With rev-vdW-DF2, we obtain for ordered Hf0.25Zr0.75O2 [P1] (remark: doubtful: it includes the strain energy of another functional's geometry) a mixing energy relative to ZrO2 and HfO2 in the Pca21 structure of 0.281 meV per atom.